Computed values

Calculations on AsBa$_{2}$CaN (P4/mmm, no. 123) with DFT-PBEsol yield an E$_{f}$ of -0.9 eV per atom.

With rVV10, we obtain for Mo$_{2}$Pb$_{2}$Se$_{10}$V (P-3m1, no. 164) (at the lattice parameters of Sn$_{2}$VMo$_{2}$Se$_{10}$) a calculated electronic band gap of 0.0 eV.

With r²SCAN-L, we obtain for Cd$_{4}$Pb$_{2}$Se$_{3}$Te$_{3}$ (Cm, no. 8) (pressurized to 3 GPa) a hole effective mass (harmonic mean over directions) of 0.711 m0.

Calculations on C$_{2}$SiSnTi$_{4}$ (P-6m2, no. 187) with DFT-r2SCAN yield a calculated density of 5.422 g/cm^3, a mean nearest-neighbor separation of 2.298 Å, a cell length a of 3.111 Å, a c of 13.24 Å and an average of the 12 shortest interatomic distances from the Sn site of 3.030 Å.

Calculations on AuCdSc (P4/mmm, no. 123) with PET-OMAD-S (machine-learned potential) yield a lowest zone-center optical phonon frequency (negative if imaginary) of 59.96 cm⁻¹.

With DFT-PBEsol, we obtain for Bi$_{2}$NiZr$_{6}$ (P-62m, no. 189) a mean atomic volume of 22 Å³/atom.

With DFT-r2SCAN, we obtain for Y2CoCu (P4/mmm) (remark: not the ground state) an electronic density of states near the Fermi level (within about 0.2 eV) of 0.631 states/eV per atom, an average Fermi velocity of 5.105 10⁵ m/s, a spin polarisation in the vicinity of the Fermi level of 9.80 %, a VRH shear modulus G of 40.04 GPa, a Young's modulus (Voigt–Reuss–Hill average) of 101.8 GPa and a stiffness matrix element C11 of 129.0 GPa.

With r²SCAN+rVV10, we obtain for Nb$_{2}$Se$_{4}$Te$_{2}$V (P3m1, no. 156) a mean atomic volume of 24 Å³/atom.